6H-SiC [P63mc]
functional: RPBE
E − E(R3m): -0.03 meV per atom